First-principles data

## Sn$_{4}$H$_{8}$N$_{2}$S$_{2}$ [No. 15], +2% biaxial strain parallel to (001), zero out-of-plane strain
rVV10 results
hole mass (harmonic mean over directions): 2.345 m_e
energy relative to the unstrained cell: 1.150 meV/atom
mean in-plane stress, positive in tension: 0.512 GPa

## MgCo$_{2}$ [No. 227], moments aligned ↑↑↓↓
WC results
magnetic moment: 0.0 μB per atom

## La$_{6}$TiNbBi$_{10}$ [No. 162], under biaxial strain of +0.5% in the (0001) plane
r2SCAN meta-GGA results
volume: 30 Å³ per atom

## Sr4PBiSe [I4mm]
vdW-DF-cx results
remark: doubtful: the gap is so narrow that the bands may be inverted
hole mass (harmonic mean over directions): 0.469 m_e

## CaLa$_{2}$Nb$_{2}$O$_{9}$ [No. 139]
LAK results
remark: doubtful: it includes the strain energy of another functional's geometry
formation energy: -3.4 eV per atom

## rutile vanadium dioxide [No. 136], uniaxial strain ∥ [110]: -1.2%
r2SCAN meta-GGA results
mean transverse strain: 0.185 %

## BeZnTe$_{2}$ [No. 115], under biaxial strain of +1.5% in the (001) plane
PET-OMat-S+D3(BJ) (machine-learned potential) results
energy relative to the unstrained cell: 2.672 meV/atom
mean in-plane stress, positive in tension: 1.114 GPa

## Na$_{2}$AuGaF$_{6}$ [No. 12]
GGA-PBEsol results
bulk modulus: 35 GPa

## Nd$_{2}$Cu$_{2}$Cd [No. 71]
GGA-PBEsol results
density: 8.144 g/cm³
mean distance to the nearest neighbour: 2.724 Å
lattice constant a: 4.443 Å
lattice constant b: 5.797 Å
lattice constant c: 8.360 Å
mean distance from the Nd site to its 15 nearest neighbours: 3.328 Å

## Cs$_{2}$S$_{5}$ (dicesium pentasulfide) [No. 12]
HSE06 hybrid DFT results
computed band gap: 2.2 eV

## Ca$_{2}$CrO$_{4}$ [No. 139]
DFT-LDA results
density of states within about 0.2 eV of the Fermi level: 0.339 states/eV per atom
spin polarisation near the Fermi level: 83.28 %
largest spin moment on one atom: 1.577 μB

## Ca$_{2}$PdPt$_{5}$Al$_{4}$ [No. 65]
DFT-LDA results
remark: doubtful
density of states within about 0.4 eV of the Fermi level: 0.262 states/eV per atom

## AgCuHgSnTe$_{4}$ [No. 82]
GGA-PBEsol results
formation energy: -0.1 eV per atom

## Sr$_{3}$Zn$_{6}$Ga$_{3}$PbGe$_{2}$ [No. 42]
GGA-PBEsol results
computed band gap: 0.0 eV

## Sr$_{3}$Nb$_{2}$O$_{8}$ [No. 166]
SevenNet-0 (machine-learned potential) results
formation energy: -2.9 eV per atom

## CoPd$_{3}$In$_{2}$ [No. 8], in the unit cell of CoCu$_{3}$In$_{2}$
HSE06 hybrid DFT results
computed band gap: 0.0 eV